| Crystal | Symmetry | System | Method | Result |
|---|---|---|---|---|
| Na₂CdTiO₄ | I4̄, no. 82 | P_O center, 1 in 16 | HISS | calculated gap between filled and empty levels 2.162 eV; net spin moment of the cell 1 μB; largest spin moment on one atom 0.498 μB |
| Mg₃Zn₃S₄Se₂ | Cm, no. 8 | As_Se center (next to 2 Mg and 2 Zn), 1 in 6 | GW (G0W0@r2SCAN) | calculated gap between filled and empty levels 1.624 eV |
| delafossite CuGaO₂ | - | Pd_Cu center, 7.69% Pd | HSE06 hybrid DFT | calculated gap between filled and empty levels 1.303 eV; net spin moment of the cell 1 μB; largest spin moment on one atom 0.447 μB |
| Sn₇Ge₉ | P1, no. 1 | - | SCAN | calculated gap between filled and empty levels 0.000 eV |